Simulation summary

Crystal, Case, Theory, Remark, O–Si distance of the forming or breaking bond in the activated complex [Å], C–N distance of the forming or breaking bond in the activated complex [Å], Si–N distance of the forming or breaking bond in the activated complex [Å]
amorphous Si3N4 with 4.3 NH2 and 4.3 NH per nm², "reaction Ru(chd)(CO)3 → RuC9H8O3(NH2)* (in which the surface's Si-N bond parts, with what it took from the surface in brackets; Ru(chd)(CO)3 = tricarbonyl(1,3-cyclohexadiene)ruthenium) at a full inhibitor layer of acetylacetone (enol) (bound by Hacac + NH2* → C5H7O2* + NH3; 3.4 per nm²), less one molecule per cell,, 1.16 nm² cell", r2SCAN+rVV10, one patch of a glass that a learned potential made; the slab has a lower form, 1.74, 1.33, 2.38